{"formula": "MgV₂O₆", "sg": "C2", "xc": "hybrid DFT (HSE06)", "theoretical energy band gap [eV]": 4.73}
{"formula": "Al₂GeO₅", "sg": "C2/c", "xc": "hybrid DFT (HSE06)", "theoretical energy band gap [eV]": 6.18}
{"formula": "T-YTaO₄", "xc": "hybrid DFT (HSE06)", "theoretical energy band gap [eV]": 6.09, "expt.": "YTaO4 (phase not stated): optical gap 5.0 eV (luminescence excitation spectrum)"}
{"formula": "CdClF", "sg": "R-3m", "xc": "DFT (r2SCAN)", "theoretical energy band gap [eV]": 3.87}
{"formula": "BaCu₂SiS₄", "sg": "I222", "xc": "r²SCAN+rVV10", "theoretical energy band gap [eV]": 1.24}
{"formula": "2H-BaMnO₃", "sg": "P6₃/mmc", "xc": "hybrid DFT (HSE06)", "theoretical energy band gap [eV]": 3.92}
{"formula": "Co₄P", "sg": "P2₁3", "xc": "DFT (r2SCAN)", "theoretical energy band gap [eV]": 0.00}
{"formula": "CdGaAlS₄", "sg": "P3m1", "xc": "HSEsol", "theoretical energy band gap [eV]": 1.76}